First-principles data

1. orthorhombic CsTlHg2Se4 (I222): r2SCAN+rVV10 electron occupation of the 5p subshell per cesium atom 6.0, occupied Cs 5p band centre relative to the VBM -7.06 eV, electron occupation of the 6s subshell per thallium atom 1.2, occupied Tl 6s band centre relative to the VBM -5.80 eV, electron occupation of the 6p subshell per thallium atom 1.6, electron occupation of the 5d subshell per mercury atom 9.9